Computed values

compound & symmetry & case & method & remark & result \\
\hline
zinc-blende InP & F-43m & S on P's site next to a vacancy of P, charge +1, spin 1/2, about C1 symmetry, nucleus: P with 4 In at 2.54 to 2.58 Å, 6.43 Å from the atom with the most spin & DD-PBE0 on HSE06 geometries & this charge is never the stable one & spin density integrated over the atom's Voronoi cell 0.052 electrons \\
the gas-phase reaction Ru(C2H5)Cp(CO)2 + Si(OH)(OSiH3)3 → Ru(OSi(OSiH3)3)Cp(CO)2 + C2H6 & - & second reactant: a molecular model of a lone silanol; surface modeled: silica & transition-state theory with Eckart tunneling on PW6B95-D3(BJ)//ωB97X-D3(BJ) & not checked against measurements; a lower saddle may exist & log10(k$_{∞}$/cm³ molecule⁻¹ s⁻¹) at 100 °C -34.0; log10(k$_{∞}$/cm³ molecule⁻¹ s⁻¹) at 200 °C -30.5; log10(k$_{∞}$/cm³ molecule⁻¹ s⁻¹) at 300 °C -28.2; log10(k$_{∞}$/cm³ molecule⁻¹ s⁻¹) at 400 °C -26.6 \\